First-principles data

## Pd₃Cu/Pd(111) (ε = +1.4%)
RPBE results
d-band center: -1.63 eV
lowest second-layer exchange energy: -0.14 eV
ΔE(OH) − ΔE_scaling(OH): -0.07 eV

## BaLaGa (Pmmn), (001) surface
r2SCAN+rVV10 results
surface energy per unit area: 0.35 J/m2